Simulation summary

tin(IV) chloride (SnCl4) (C2/c, monoclinic) / hybrid DFT (HSE06) / theoretical VBM–CBM gap: 3.53 eV
Al1 Co1 Nb1 Ru1 (P4mm, tetragonal), under uniaxial strain of +2% in the [001] direction, other dimensions fixed / DFT (PBEsol) / theoretical VBM–CBM gap: 0.00 eV
Ca1 Ni2 P2 (I4/mmm, tetragonal), uniaxial strain ∥ [001]: +3.6% / DFT (r2SCAN) / theoretical VBM–CBM gap: 0.00 eV
ordered InSe0.75S0.25 (P3m1, trigonal) / r²SCAN+D3(BJ) / theoretical VBM–CBM gap: 0.90 eV
Al3 As1 P2 (P3m1, trigonal), under biaxial strain of -0.8% in the (0001) plane / PW91 / theoretical VBM–CBM gap: 1.31 eV
Pb2ZrSnO6 (I4/m) / HSE06@PBE / theoretical VBM–CBM gap: 3.36 eV
B1 Ga1 In2 P4 (Pm, monoclinic), shear strain of +4.5% between the [010] and [001] directions / HSE06@PBE / theoretical VBM–CBM gap: 0.79 eV
Mo1 S3 Se3 W2 (Cm, monoclinic) / HSE06@PBE / theoretical VBM–CBM gap: 1.28 eV